{"compound": "La2Pd3AuP4", "space_group": "P-4m2", "system": "neutral point defect P_{Au}, simulation box of 40 atoms", "method": "PBEsol", "average DOS within approximately ±0.4 eV of the Fermi level [states/eV per atom]": 0.355}